First-principles data

When Ni5Si (P-62m) is calculated with AM05 (remark: doubtful: it includes the strain energy of another functional's geometry), the formation energy is -0.36 eV per atom.

When NdLa3Te4Cl4 (Pmm2, no. 25) is calculated with HSE06, the computed band gap Eg is 1.09 eV.

When Bi2CdK2Rb2 (R-3m, no. 166) ((10-10) biaxial strain, ε = -1%) is calculated with SCAN, the computed band gap Eg is 0.52 eV.

We ran HSE03 on FeTlSe2 (C2/m, no. 12) (uniaxial [010] strain of -2%) (remark: not the ground state; doubtful: this method may have relaxed the cell to another structure than the given one) and found that its electronic DOS in a window of about ±0.2 eV centered on the Fermi energy is 0.300 states/eV per atom.

When CsKTi2O12I2 (C2) (+2.4% biaxial strain in the (001) plane) is calculated with PBEsol, the cell volume per atom is 16.8 A^3/atom.

When HgAgKS2 (C2/m, no. 12) ((010) biaxial strain, ε = -1.5%) is calculated with r2SCAN, the computed band gap Eg is 0.64 eV.

When SiGe5O12 (Cm, no. 8) (external pressure of 4.5 GPa) is calculated with HSE06, the computed Eg^dir is 5.747 eV.

When Pd2Cu7La3 (R-3m, no. 166) is calculated with PBEsol, the formation energy is -0.25 eV per atom.

When TaV2Cr4Mo (Pmmm) is calculated with PBEsol, the cell volume per atom is 12.9 A^3/atom.

We ran r2SCAN+rVV10+SOC on C8H6Br4 (P-1, no. 2) (external pressure of 8 GPa) and found that its computed band gap Eg is 2.84 eV.

We ran HSE06 on ordered Ba1.5Sr0.5GeO3 (P-3m1, no. 164) ((10-10) plane strained biaxially by +2%, remaining dimensions unchanged) and found that its computed band gap Eg is 3.05 eV.

When RhNi3 (Pmmn) is calculated with r2SCAN, the electronic DOS in a window of about ±0.2 eV centered on the Fermi energy is 1.202 states/eV per atom, the near-EF spin polarization is -74.58 %, the G_VRH is 72.44 GPa, the Young's modulus (Voigt–Reuss–Hill average) is 196.5 GPa, the highest spin moment of any atom is 0.983 μ_B and the ν (Hill average) is 0.356.